Simulation summary

Crystal; Symmetry; Case; Functional; Result
monoclinic CoNb3Ni4Si4; Pm; -; PET-OMat-S (machine-learned potential); lowest optical phonon at the zone centre (negative if imaginary) 109.7 cm⁻¹
epsilon-indium monoselenide; -; -; PBE+D3(BJ); lowest optical phonon at the zone centre (negative if imaginary) 14.91 cm⁻¹
SnGeSi2O8; P2/m; -; DFT (PBE); "lowest optical phonon at the zone centre (negative if imaginary) 147.7 cm⁻¹; mean electronic relative permittivity 4.070; long-wavelength refractive index (mean over directions) 2.017"
trigonal C2SiW; P3m1; +2.25% biaxial strain in the (0001) plane; DFT (PBEsol); lowest optical phonon at the zone centre (negative if imaginary) 151.5 cm⁻¹
CaF2-type nickel disilicide; -; at 8 GPa; DFT (PBE); lowest optical phonon at the zone centre (negative if imaginary) 328.2 cm⁻¹
orthorhombic GaInMgO4; Imma; -; DFT (PBEsol); "lowest optical phonon at the zone centre (negative if imaginary) 93.09 cm⁻¹; mean electronic relative permittivity 3.876; long-wavelength refractive index (mean over directions) 1.969"
tin diselenide; -; two-dimensional (2D) nanosheet, +2.4% biaxial strain in its plane; SevenNet-l3i5 (machine-learned potential); lowest optical phonon at the zone centre (negative if imaginary) 94.55 cm⁻¹
orthorhombic Li2PdSe2; Immm; -; DFT (PBE); lowest optical phonon at the zone centre (negative if imaginary) 12.12 cm⁻¹
tetragonal CdMgSe2; I-42d; -; DFT (PBEsol); "lowest optical phonon at the zone centre (negative if imaginary) 48.99 cm⁻¹; mean electronic relative permittivity 5.894"
trigonal Al2InSb3; P3m1; -0.5% uniaxial strain along [0001]; SevenNet-l3i5 (machine-learned potential); lowest optical phonon at the zone centre (negative if imaginary) 31.77 cm⁻¹
orthorhombic chromium trioxide; Ama2; -; PBE+D3(BJ); "lowest optical phonon at the zone centre (negative if imaginary) 74.17 cm⁻¹; mean electronic relative permittivity 4.173"
Fe8CoNi3; P-3m1; -; EAM (force field); lowest optical phonon at the zone centre (negative if imaginary) 27.97 cm⁻¹